Computed values

- (101)-oriented SiO2 in the alpha-cristobalite phase with 4.9 surface Cl atoms per nm², etch step (*O)2SiCl2 + HCl(g) + H2O(g) → (*O)SiCl3 + *OH + H2O(g) (HCl breaking the Si-O back bond, with H2O as the proton's relay; once the site has reacted with 1 HCl), 1.63 nm² cell: transition-state theory on rev-vdW-DF2//r²SCAN+rVV10 (remark: r2SCAN+rVV10 missed its lab check on barriers) log10 of the rate constant in s⁻¹ for reaction from the adsorbed state at 25 °C -15.3, log10 of the rate constant in s⁻¹ for reaction from the adsorbed state at 250 °C -4.7, log10 of the rate constant in s⁻¹ for reaction from the adsorbed state at 600 °C 0.8